1. YRuIn5 (P4/mmm): DFT-r2SCAN formation energy from the elements -0.4 eV atom⁻¹
2. CaIr2Al3 (P4/mmm): DFT-HSE06 formation energy from the elements -0.8 eV atom⁻¹
3. SrGa6 (P4/mmm): DFT-r2SCAN formation energy from the elements -0.3 eV atom⁻¹
4. Rh2CdZn3 (#65): revTPSS (remark: doubtful: it includes the strain energy of another functional's geometry) formation energy from the elements -0.3 eV atom⁻¹
5. Nb4Se3S5 (Cm): r2SCAN+rVV10 formation energy from the elements -1.1 eV atom⁻¹
6. HgAsP (#160): vdW-DF3-opt2 formation energy from the elements 0.1 eV atom⁻¹
7. In4BSb5 (Imm2): N12 (remark: doubtful: it includes the strain energy of another functional's geometry) formation energy from the elements 0.1 eV atom⁻¹
8. Ge3Si (#160): DFT-HSE06 (remark: doubtful: it includes the strain energy of another functional's geometry) formation energy from the elements 0.0 eV atom⁻¹
9. ZnCd4S3Te2 (P1): DFT-r2SCAN formation energy from the elements -0.7 eV atom⁻¹
10. Cr3Si-type Mo3Sn: DFT-PBEsol formation energy from the elements 0.0 eV atom⁻¹
11. Cs2I2S5O (Cm): DFT-r2SCAN formation energy from the elements -0.3 eV atom⁻¹
12. NbPt2S2Se4 (P3m1): DFT (LDA) (remark: doubtful: it relaxed to a cell whose proportions differ from the given one's by over 8%) formation energy from the elements -0.6 eV atom⁻¹